[r²SCAN] tetragonal V1 Zn3 Zr4 (space group P4/mmm): mean Bader basin volume (Zr) = 17.2 Å³, mean Bader basin volume (V) = 20.0 Å³, mean Bader basin volume (Zn) = 20.2 Å³
[r²SCAN] monoclinic As4 Hf2 Ni2 Pt2 Zr1 (space group Pm): mean Bader basin volume (Hf) = 13.5 Å³, mean Bader basin volume (Zr) = 13.2 Å³, mean Bader basin volume (Ni) = 12.6 Å³, mean Bader basin volume (Pt) = 21.0 Å³, mean Bader basin volume (As) = 20.0 Å³
[r²SCAN] Ag5Se2F2 (space group C2/m): mean Bader basin volume (Ag) = 20.5 Å³, mean Bader basin volume (Se) = 26.1 Å³, mean Bader basin volume (F) = 14.1 Å³
[r²SCAN] Fe2AsP (space group Pmc21): mean Bader basin volume (Fe) = 10.0 Å³, mean Bader basin volume (As) = 15.5 Å³, mean Bader basin volume (P) = 15.1 Å³
[r2SCAN+U] triclinic Cr1 O6 Pu1 Sr2 (space group P-1): mean Bader basin volume (Sr) = 16.3 Å³, mean Bader basin volume (Cr) = 7.6 Å³, mean Bader basin volume (Pu) = 14.2 Å³, mean Bader basin volume (O) = 13.2 Å³
[r²SCAN] orthorhombic As1 F5 Sr1 (space group Pbcm): mean Bader basin volume (Sr) = 16.3 Å³, mean Bader basin volume (As) = 14.9 Å³, mean Bader basin volume (F) = 14.4 Å³
[r²SCAN] Ni6RhPt3 (space group P21/m): mean Bader basin volume (Ni) = 10.2 Å³, mean Bader basin volume (Rh) = 14.3 Å³, mean Bader basin volume (Pt) = 16.7 Å³
[r²SCAN] tetragonal Ba5 Bi1 Ge2 (space group I4/mcm): mean Bader basin volume (Ba) = 34.0 Å³, mean Bader basin volume (Ge) = 42.5 Å³, mean Bader basin volume (Bi) = 61.6 Å³
[r²SCAN] hexagonal Co1 In1 Zr1 (space group P-62m): mean Bader basin volume (Zr) = 15.2 Å³, mean Bader basin volume (Co) = 17.7 Å³, mean Bader basin volume (In) = 20.3 Å³
[r²SCAN] monoclinic Cu2 Pt1 Rh1 (space group C2/m): mean Bader basin volume (Rh) = 14.4 Å³, mean Bader basin volume (Pt) = 16.6 Å³, mean Bader basin volume (Cu) = 10.9 Å³
[r²SCAN] hexagonal Hf5 In3 P1 (space group P63/mcm): mean Bader basin volume (Hf) = 16.9 Å³, mean Bader basin volume (In) = 27.1 Å³, mean Bader basin volume (P) = 20.2 Å³
[r2SCAN+rVV10] rhombohedral As1 O3 Y1 (space group R-3): mean Bader basin volume (Y) = 14.1 Å³, mean Bader basin volume (As) = 17.8 Å³, mean Bader basin volume (O) = 16.5 Å³
[r²SCAN] monoclinic Au9 La1 Pd3 (space group C2/m): mean Bader basin volume (La) = 20.7 Å³, mean Bader basin volume (Pd) = 15.6 Å³, mean Bader basin volume (Au) = 19.4 Å³
[r²SCAN] rhombohedral Cu2 Sb3 (space group R-3c): mean Bader basin volume (Cu) = 14.0 Å³, mean Bader basin volume (Sb) = 26.6 Å³
[r²SCAN] Ca4ZnIn (space group C2/c): mean Bader basin volume (Ca) = 19.2 Å³, mean Bader basin volume (Zn) = 42.5 Å³, mean Bader basin volume (In) = 70.8 Å³
[r2SCAN+rVV10] monoclinic Bi1 Br6 Cs2 Na1 (space group P21/c): mean Bader basin volume (Cs) = 40.6 Å³, mean Bader basin volume (Na) = 9.2 Å³, mean Bader basin volume (Bi) = 21.3 Å³, mean Bader basin volume (Br) = 41.8 Å³